First-principles data

PBEsol predicts that Cl at the S position (site 1 of 3) in Li3 P1 S4 (space group Pmn21) (on 1 of 16 sublattice sites) has a net spin magnetisation per cell of 1 μ_B and a largest atomic spin magnetic moment of 0.250 μ_B.
r2SCAN+rVV10 predicts that a neutral Se vacancy in Mn1 Se4 Y2 (space group Fd-3m) (28 atoms/cell) (remark: doubtful: the moment doesn't fit the electron count, so bands are partly filled on this k-mesh) has a net spin magnetisation per cell of 18.11 μ_B and a largest atomic spin magnetic moment of 4.459 μ_B.
PBEsol gives Bi at the Te position in Cs2 Mn3 Te4 (space group Ibam) (on 1 of 16 sublattice sites) (remark: not the ground state; doubtful: it relaxed to a cell whose proportions differ from the given one's by over 8%) a net spin magnetisation per cell of 55.5 μ_B and a largest atomic spin magnetic moment of 4.321 μ_B.
r2SCAN gives Sb substituting for Mg (site 2 of 3) in Mg3CdZn4S8 (space group Cm) (1 in 6) a net spin magnetisation per cell of 1 μ_B and a largest atomic spin magnetic moment of 0.316 μ_B.
r2SCAN+D4 predicts that neutral interstitial Ca in ordered Sr0.5Ca0.5O (space group P4/mmm) (32 atoms/cell) (remark: doubtful) has a net spin magnetisation per cell of 0.277 μ_B and a largest atomic spin magnetic moment of 0.066 μ_B.
PBEsol+SOC predicts that Cr at the Mo position in alpha-MoB2 (on 1 of 8 sublattice sites) (remark: doubtful) has a net spin magnetisation per cell of 1.596 μ_B.
HSE12s predicts that Zn substituting for Ga (2-fold site) in FeGa5 (space group I4/mcm) (1 in 20) (remark: doubtful) has a net spin magnetisation per cell of 10.88 μ_B.
r2SCAN+rVV10 predicts that a neutral Os-on-Fe antisite in double perovskite Ca2FeOsO6 (40 atoms/cell) (remark: doubtful) has a net spin magnetisation per cell of 24 μ_B and a largest atomic spin magnetic moment of 3.973 μ_B.
r2SCAN predicts that H at the O position (next to 4 Ca) in Ca2 O7 Ta2 (space group Fd-3m) (on 1 of 28 sublattice sites) (remark: doubtful: the moment doesn't fit the electron count, so bands are partly filled on this k-mesh) has a net spin magnetisation per cell of 0.774 μ_B and a largest atomic spin magnetic moment of 0.133 μ_B.
r2SCAN predicts that Cr at the Te position (3-fold site) in rhombohedral As2Te3 (on 1 of 21 sublattice sites) (remark: doubtful: the moment doesn't fit the electron count, so bands are partly filled on this k-mesh) has a net spin magnetisation per cell of 3.384 μ_B and a largest atomic spin magnetic moment of 3.429 μ_B.
r2SCAN gives a neutral As vacancy in As1 S1 U1 (space group P4/nmm) (24 atoms/cell) (remark: doubtful) a net spin magnetisation per cell of 21.7 μ_B.
SCAN+rVV10 gives Ge at the P position in Ag1 O5 P1 Zr1 (space group C2/c) (on 1 of 4 sublattice sites) a net spin magnetisation per cell of 1 μ_B and a largest atomic spin magnetic moment of 0.420 μ_B.
HISS gives Mn at the vanadium position in paramontroseite VO2 (space group Pnma) (on 1 of 8 sublattice sites) a net spin magnetisation per cell of 10 μ_B and a largest atomic spin magnetic moment of 2.787 μ_B.
r2SCAN predicts that Al at the Ge position in Ga2 Ge1 Na2 Se6 (space group Fdd2) (on 1 of 4 sublattice sites) (remark: doubtful: the moment doesn't fit the electron count, so bands are partly filled on this k-mesh) has a net spin magnetisation per cell of 0.777 μ_B and a largest atomic spin magnetic moment of 0.111 μ_B.
optB88-vdW gives Ti at the Sb position in Sb2 Sn1 Te4 (space group R-3m) (on 1 of 8 sublattice sites) a net spin magnetisation per cell of 0.999 μ_B and a largest atomic spin magnetic moment of 0.874 μ_B.
PBEsol predicts that a neutral H vacancy (6-fold site) in Cl2 H3 Rb5 (space group C2/m) (30 atoms/cell) has a net spin magnetisation per cell of 1 μ_B and a largest atomic spin magnetic moment of 0.018 μ_B.
PBEsol predicts that a neutral Al vacancy in Al1 Gd3 O6 (space group Cmc21) (40 atoms/cell) (remark: doubtful) has a net spin magnetisation per cell of 81 μ_B and a largest atomic spin magnetic moment of 6.838 μ_B.
PBEsol predicts that a neutral O vacancy (site 1 of 3) in B1 Li1 Mn1 O3 (space group P-6) (36 atoms/cell) (remark: not the ground state) has a net spin magnetisation per cell of 30 μ_B and a largest atomic spin magnetic moment of 4.159 μ_B.
PBEsol gives Rh at the Ge position in alpha-quartz GeO2 (space group P3121) (16.7% Rh doping) a net spin magnetisation per cell of 1 μ_B and a largest atomic spin magnetic moment of 0.501 μ_B.
r2SCAN gives As at the Se position in a sheet of Hg1 Se2 Te1 (on 1 of 24 sublattice sites) a net spin magnetisation per cell of 1 μ_B and a largest atomic spin magnetic moment of 0.102 μ_B.
r2SCAN+rVV10 predicts that C substituting for O (1-fold site) in tetragonal PbTiO3 (space group P4mm) (1 in 18) has a net spin magnetisation per cell of 2 μ_B and a largest atomic spin magnetic moment of 0.923 μ_B.
r2SCAN predicts that a neutral Cu interstitial in ScPbIO6 (space group P312) (27-atom cell) has a net spin magnetisation per cell of 1 μ_B and a largest atomic spin magnetic moment of 0.493 μ_B.
PBEsol gives a neutral P vacancy (site 2 of 8) in GaAl7P8 (space group P3m1) (48-atom cell) (remark: doubtful: the moment doesn't fit the electron count, so bands are partly filled on this k-mesh) a net spin magnetisation per cell of 0.875 μ_B and a largest atomic spin magnetic moment of 0.058 μ_B.
r2SCAN+D3(BJ)-ATM predicts that Zr at the vanadium position in Cu3 O8 V2 (space group P-1) (on 1 of 4 sublattice sites) has a net spin magnetisation per cell of 5 μ_B and a largest atomic spin magnetic moment of 0.694 μ_B.